ωB97M-V//ωB97X-D3(BJ) gives gaseous SiCl3(StBu) (name: (tert-butanethiolato)trichlorosilane) a S 3p contribution to the hole orbital after ionisation without geometry relaxation of 82 %, a Cl 3p contribution to the hole orbital after ionisation without geometry relaxation of 7 %, a C 2p contribution to the hole orbital after ionisation without geometry relaxation of 4 % and an RMS radius of the orbital vacated by vertical ionization of 1.7 angstrom.
ωB97M-V//ωB97X-D3(BJ) gives gaseous Ge(SH)2 (name: bis(sulfanyl)germanium) a S 3p contribution to the hole orbital after ionisation without geometry relaxation of 44 %, a Ge 4p contribution to the hole orbital after ionisation without geometry relaxation of 29 %, a Ge 4s contribution to the hole orbital after ionisation without geometry relaxation of 23 % and an RMS radius of the orbital vacated by vertical ionization of 2.1 angstrom.